Q: What does HISS + one-dimensional multiphonon theory with HSE06 coupling give for the C_{Si}-V_{N} associate in β-Si3N4 (N site surrounded by 3 Si atoms averaging 1.73 Å away, m_tot(q = 0) = 1 μB, m_tot(q = -1) = 0 μB, q = -1 not in its ground-state configuration) (remark: depends on where the coupling is taken; such values missed their lab check badly, and real capture can be far faster)?
A: The electron capture cross section by direct multiphonon emission at 300 K for the defect in charge state 0 is 3.4e-15 cm².

Q: What does DD-RSH-CAM give for Na_{Mg} in ordered Mg0.5Zn0.5Se (P-4m2, no. 115) (alloy with ordered site occupancies) (remark: this method missed its lab check)?
A: The lowest charge state that is stable is -1 e.

Q: What does HSE06-D3//r2SCAN+rVV10 give for RuO4 on amorphous HfO2 (6.7 F per nm²) (molecular adsorption, coverage 0.84 nm⁻²) (remark: not checked against measurements; the gap nearly closes, so it's sensitive to the cell and method; one small patch, and a learned potential made the glass; the surface is metastable, as it has a lower form)?
A: The ΔE_ads (negative means binding) is -0.90 eV.

Q: What does r²SCAN give for a free-standing 1.24 nm thick (111) film of TiSi2 (Fddd, no. 70) (cell setting a shortest and c longest, 20 layers thick, Si termination top and bottom with the cut 0.28 Å above the next Si layer, ordered adsorbed Cl at 4.4 nm⁻² on the top side only, 300 K, current flowing along [1-10]) (remark: not checked against measurements; for the clean film: partly reconstructed from the ideal cut)?
A: The ballistic conductance ratio G/G_clean (same crystallographic direction) is 0.913.

Q: What does r2SCAN+rVV10 give for the etch step F2(g) → F (on the site's neighbour Si) + F (on the site's own Si), with the surface's Si-Si (the named bond) parted (the first reaction of F2 near the Si-Si chain bond of (*Si)(*SiH)2SiH) on Si(110) with a monolayer of H (one on each outermost Si atom) (supercell cross-section 1.25 nm²) (remark: not checked against measurements; a state is metallic, and so sensitive to the k-mesh; a state may be no true minimum; a structure isn't fully relaxed)?
A: The adsorption energy of the pre-reaction complex (negative if exothermic) is -0.12 eV.

Task: estimate the HISS result for O_N at a two-Si-backed N dangling-bond site near the interface of Si3N4 with the polar faces of GaN (2.5 Å inside the a-Si3N4 layer, measured from interface 2 with the N-face (000-1) of GaN) (remark: one site in one model; the glass itself may hold the carrier; its depth differs with its charge; the same calculation in HSE06 missed its lab check).
Answer: defect transition level (+1/0) above E_V of GaN 0.98 eV

Q: What does GGA-PBEsol give for the band of the O-H stretch of OH bonded to Ga and W (one mode per cell) at the reacting site after the step O-WF5* + H2O → O-WF4(OH)* + HF (earlier: WF6 binds at O-H and loses F as HF) on a-InGaZnO4 surface at a coverage of 6.9 OH/nm² (supercell cross-section 1.2 nm²) (remark: such values missed their lab check in r2SCAN+rVV10; one small patch, and a learned potential made the glass; the product may have lower forms)?
A: The harmonic vibrational wavenumber ν̃ is 3686 cm^-1.

Task: estimate the r2SCAN on r2SCAN+rVV10 geometries result for a surface N atom (bonded to 2 H and 3 Ti; donating 2 H bonds to N; 0.2 Å above the adsorbate-free surface's top heavy atom) beside intact adsorbed CO on TiN(111), with a full layer of NH in the places of the next N (coverage 1.08 per nm²) (remark: an idealized termination; a bond of the surface opens).
Answer: initial-state Bader charge of N (no core hole) -1.46 e and Bader charge of N with the core hole (hole charge included) -1.36 e